{"formula": "CoNiTe4", "sg": "P2/m, monoclinic", "xc": "r2SCAN+rVV10", "B0 [GPa]": 51}
{"formula": "Ir3MnZn2", "sg": "Cmmm, orthorhombic", "xc": "r²SCAN", "N_3d(EF) of Mn in states/(eV·Mn atom)": 0.65, "N_5d(EF) of Ir in states/(eV·Ir atom)": 0.72, "N_3d(EF) of Zn in states/(eV·Zn atom)": 0.028}
{"formula": "WMo2Se6", "sg": "P3m1", "xc": "r2SCAN shifted to the HSE06 gap+SOC", "calculated energy difference ΔE (absorption onset minus band gap) [eV]": 0.29, "direct optical absorption onset E_onset at 10 μm⁻¹ [eV]": 2.07, "direct-transition absorption coefficient α(589 nm) [per μm]": 11, "ideal PCE at 0.5 μm absorber thickness (direct transitions only) [%]": 23.6}
{"formula": "At2Lu2Sn", "sg": "R-3m, rhombohedral", "xc": "r2SCAN+rVV10", "convex hull distance ΔE_hull [meV per atom]": 16, "D_calc [g/cm³]": 8.49, "formation enthalpy with spin-orbit coupling [eV/atom]": -0.924, "DOS(EF) (with SOC) [per eV per atom]": 0.08}
{"formula": "CuSrTbTe3", "sg": "Cmcm, orthorhombic", "xc": "r2SCAN+rVV10", "ΔE(VB1–VB2) [eV]": 0.00}
{"formula": "Au4MgSc5", "sg": "P4/mmm, tetragonal", "xc": "r²SCAN", "electric field gradient Vzz at Mg [×10²¹ V/m²]": 0.89, "EFG asymmetry parameter η at the Mg site": 0.00, "unsigned quadrupole coupling constant (QCC) of Mg [MHz]": 4.27, "highest Mg NQR frequency [MHz]": 1.28}
{"formula": "CuFe", "sg": "Cmme, orthorhombic", "xc": "r²SCAN", "N_3d(EF) of Fe in states/(eV·Fe atom)": 0.50, "N_3d(EF) of Cu in states/(eV·Cu atom)": 0.12}
{"formula": "Pd4Pt3Zn2", "sg": "C2/m, monoclinic", "xc": "r²SCAN", "N_4d(EF) of Pd in states/(eV·Pd atom)": 0.86, "N_5d(EF) of Pt in states/(eV·Pt atom)": 1.10, "N_3d(EF) of Zn in states/(eV·Zn atom)": 0.012}
{"formula": "Br6HgRb2Tl2", "sg": "C2/m, monoclinic", "xc": "r2SCAN+rVV10", "density of states effective mass for electrons [mₑ]": 3.4, "conduction band effective density of states Nc at 300 K [per cm³]": 1.6e+20, "energy offset of the second conduction band from the first [eV]": 1.62, "mh* [mₑ]": 1.1, "hole density-of-states effective mass [mₑ]": 1.8, "effective density of states for holes at T = 300 K [per cm³]": 6.1e+19}
{"formula": "C15H13ClN4O4", "sg": "P-1, triclinic", "xc": "r2SCAN+rVV10", "N 2p electron count per atom (filled states)": 3.4, "occupied N 2p band center relative to the valence band maximum [eV]": -4.40, "Cl 3p electron count per atom (filled states)": 1.4, "occupied Cl 3p band center relative to the valence band maximum [eV]": -7.82}
{"formula": "Ca2PtSn", "sg": "P21/m, monoclinic", "xc": "r²SCAN", "distance between the nearest platinum and tin atoms [angstrom]": 2.66, "distance between the nearest calcium and platinum atoms [angstrom]": 2.92}
{"formula": "F2O2Sr2", "sg": "C2/m, monoclinic", "xc": "r²SCAN", "O 2p electron count per atom (filled states)": 4.7, "occupied O 2p band center relative to the valence band maximum [eV]": -2.86, "F 2p electron count per atom (filled states)": 5.8, "occupied F 2p band center relative to the valence band maximum [eV]": -4.24}